- single Ru adatom on the Cu(111) surface alloy with 25 at.% Ge in the outermost layer: transition-state theory on r²SCAN+rVV10 (remark: not checked against measurements; functionals disagree on its spin; the added element's arrangement is assumed) per-path rate constant for hopping in the lowest-barrier direction at 25 °C 3e+07 s⁻¹, per-path rate constant for hopping in the lowest-barrier direction at 100 °C 3e+08 s⁻¹, per-path rate constant for hopping in the lowest-barrier direction at 250 °C 4.1e+09 s⁻¹, per-path rate constant for hopping in the lowest-barrier direction at 400 °C 1.8e+10 s⁻¹